According to rev-vdW-DF2, Lu6TeO12 [R-3, rhombohedral] has an electron effective mass m* of 0.67 m0. According to MS0, InGaAl8N10 [P4/m, tetragonal] has an electron effective mass m* of 0.40 m0. According to GLLB-SC, a sheet of Ga2SeS (remark: doubtful: the result may have an error that comes from the set-up or the analysis) has an electron effective mass m* of 0.32 m0. At the DFT-PBEsol level, CdZn4O5 [I-4, tetragonal] (remark: doubtful: the gap is so narrow that the bands may be inverted) shows an electron effective mass m* of 0.06 m0. At the DFT (r2SCAN) level, MgCd2HgTe4 [R3m, rhombohedral] shows an electron effective mass m* of 0.07 m0. At the WC level, ZnHg2In3P3S3 [Cm, monoclinic] shows an electron effective mass m* of 0.06 m0. According to r2SCAN+D3(BJ), a freestanding sheet of ZrS2 [R-3m, rhombohedral] (3 layers) has an electron effective mass m* of 0.50 m0. At the MS-B86bl level, FrPbCO3F [P-6m2, hexagonal] shows an electron effective mass m* of 0.54 m0. According to DFT-PBEsol, Ba2Sn3O8 [C2/m] has an electron effective mass m* of 0.37 m0. According to DFT (r2SCAN), Mg5SeS3Te [Cm, monoclinic] (remark: doubtful) has an electron effective mass m* of 0.32 m0. At the MS-PBEl level, CsAcTe2 [R-3m, rhombohedral] shows an electron effective mass m* of 0.52 m0. According to N12-SX, Zn2SeTe [I-42d, tetragonal] has an electron effective mass m* of 0.12 m0. At the TM level, Fr2NbSeBr5 [I4mm] shows an electron effective mass m* of 1.74 m0. At the r2SCAN+D3(BJ) level, K2CuIrH6 [P-3m1, trigonal] shows an electron effective mass m* of 0.73 m0. At the BEEF-vdW level, Sn3ZnO4 [Amm2, orthorhombic] shows an electron effective mass m* of 0.58 m0. At the DFT-PBEsol level, Ga8S8TeSe3 [Pmm2, orthorhombic] shows an electron effective mass m* of 0.43 m0. At the DFT (r2SCAN) level, Ba7PbSi4O16 [Pm, monoclinic] (remark: doubtful) shows an electron effective mass m* of 6.21 m0. At the DFT-PBEsol level, Be6NiO8 [Fm-3m, cubic] shows an electron effective mass m* of 0.83 m0. At the GLLB-SC level, a freestanding sheet of As2Se3 [P-3m1, trigonal] (1 layer) shows an electron effective mass m* of 0.12 m0. At the rMS-RPBEl level, Fr2Te3 [Cmc21, orthorhombic] shows an electron effective mass m* of 0.41 m0. According to DFT (r2SCAN), Pb4SnSe2Te3 [C2/m, monoclinic] has an electron effective mass m* of 0.20 m0. According to TASK, Zr2O2TeS [Imma] has an electron effective mass m* of 0.43 m0. According to DFT (LDA), a freestanding sheet of SiSb2Te4 [R-3m, rhombohedral] (1 layer) has an electron effective mass m* of 0.08 m0. According to DFT (LDA), WMoSe2Te2 [C2/m, monoclinic] (remark: doubtful) has an electron effective mass m* of 0.53 m0.